According to SevenNet-l3i5+D3(BJ) (machine-learned potential), C$_{8}$H$_{18}$N$_{2}$Se$_{4}$ (#12) (remark: doubtful: it relaxed to a cell whose proportions differ from the given one's by over 8%) has a volume per atom of 11 Å3/atom.

At the TASK level, HfRuBr$_{6}$ (#162) (remark: doubtful) shows an average electron effective mass of 1.74 m0.

At the SOGGA level, Zr$_{2}$VSb (#123) shows a formation energy from the elements of -0.3 eV/atom.

According to PET-OMat-S (machine-learned potential), TaFeN$_{4}$ (#18) has a formation energy from the elements of -0.1 eV/atom.

At the PET-OMat-S (machine-learned potential) level, Ti4CrFe3 (P4/mmm) shows a lowest optical phonon frequency at Γ (imaginary shown as negative) of 90.75 1/cm.

According to TASK, C$_{14}$H$_{8}$Hg$_{2}$I$_{4}$S$_{6}$ (#2) (biaxial ε$_{∥}$ = +0.75%, (001) plane) has a calculated energy band gap of 2.4 eV.

At the HSE06+D3 level, O (#136) (under 3 GPa pressure) shows a total magnetic moment per atom of 1.0 Bohr magnetons per atom.

According to DFT (LDA), Y$_{3}$Ni$_{2}$MnAl$_{3}$ (#189) has a density of electronic states g(E) within roughly 0.2 eV on either side of the Fermi level of 0.848 states/eV per atom, a spin polarisation near the Fermi level of 0.32 % and a highest spin magnetic moment among all atomic sites of 2.267 μB.

At the WC level, Cs3AuGe4 (Pmmn) shows a calculated lowest direct bandgap of 1.015 eV.

According to MACE-MPA-0 (machine-learned potential), PtPd$_{2}$Al (#69) has a formation energy from the elements of -0.7 eV/atom.

At the DFT (LDA) level, Ni4SnSiO8 (F-43m) (spins up-up-down-down) shows a total magnetic moment per atom of 0.0 Bohr magnetons per atom.

At the DFT (LDA) level, In$_{3}$Al$_{2}$As$_{2}$Sb$_{3}$ (#160) (remark: doubtful: it includes the strain energy of another functional's geometry) shows a formation energy from the elements of -0.2 eV/atom.

At the DFT-r2SCAN level, TiSn$_{4}$ (#65) shows a density of electronic states g(E) within roughly 0.4 eV on either side of the Fermi level of 0.508 states/eV per atom.

According to PET-OMat-S (machine-learned potential), RuNi3Co2 (P3m1) has a C$_{44}$ of 90.76 GPa, a ν$_{VRH}$ of 0.282, a longitudinal sound velocity v$_{l}$ (polycrystalline) of 5.920 km/s, a transverse acoustic velocity v$_{T}$ in polycrystalline form of 3.260 km/s and a Debye temperature from elastic constants of 479.8 K.

At the DFT (LDA) level, BTe (#42) (sheared by +1.12% between the [010] and [100] axes) shows an average electron effective mass of 0.37 m0.

At the MACE-MPA-0 (machine-learned potential) level, In$_{2}$Sc$_{3}$Ga$_{2}$As$_{7}$ (#107) shows a lowest optical phonon frequency at Γ (imaginary shown as negative) of -29.13 1/cm.

At the rSCAN level, Co$_{3}$Al$_{2}$ (#123) shows a density of electronic states g(E) within roughly 0.2 eV on either side of the Fermi level of 0.499 states/eV per atom, a spin polarisation near the Fermi level of -36.31 % and a highest spin magnetic moment among all atomic sites of 2.058 μB.

According to DFT-r2SCAN, Zr$_{2}$Ir$_{3}$CuSi$_{4}$ (#115) (biaxial ε$_{∥}$ = +3%, (001) plane) has a length of lattice vector a of 4.043 Å, a unit-cell parameter c of 9.644 Å, a theoretical density of 9.848 g/cm^3, a mean NN distance of 2.487 Å, a d$_{min}$(Si–first shell) of 2.300 Å and a longest Si–X distance (X = first-shell neighbor) of 2.397 Å.

According to AM05, Zn$_{3}$Hg$_{2}$STe$_{4}$ (#160) (remark: doubtful: it includes the strain energy of another functional's geometry) has a formation energy from the elements of -0.3 eV/atom.

According to DFT-PBEsol, Sn$_{6}$S$_{2}$PoTe$_{3}$ (#12) (+1.5% uniaxial strain parallel to [010]) has a reflectivity at 589 nm of 72.36 %, a n at 589 nm of 3.554, an extinction coefficient κ (λ = 589 nm) of 5.540, a n at 193 nm of 1.268 and an extinction coefficient κ (λ = 193 nm) of 1.940.

At the DFT-PBEsol level, MgZnAsH (R-3m) shows an average electron effective mass of 0.23 m0.

According to DFT-PBEsol, LaAu$_{2}$Li$_{2}$ (#139) (biaxial ε$_{∥}$ = +0.8%, (001) plane) has a density of electronic states g(E) within roughly 0.2 eV on either side of the Fermi level of 0.478 states/eV per atom, a strain energy per atom of 0.724 meV atom⁻¹ and an average in-plane normal stress (+ tensile, − compressive) of 0.736 GPa.

According to DFT (LDA), AuAsSe (#11) (under 3 GPa pressure) has a volume per atom of 19 Å3/atom.

According to vdW-DF2, Mg$_{2}$N$_{2}$S (#12) has a density of electronic states g(E) within roughly 0.4 eV on either side of the Fermi level of 0.377 states/eV per atom.